DFT results

| formula | symmetry | case | method | DOS within ~0.4 eV of E_F [states/eV per atom] |
|---|---|---|---|---|
| La2BiO2 | I4/mmm | Ti substituting for La, 1 in 10 | r²SCAN+SOC | 0.238 |
| Ba₈Rh₃Ag | R3̄m, #166 | - | BEEF-vdW | 0.654 |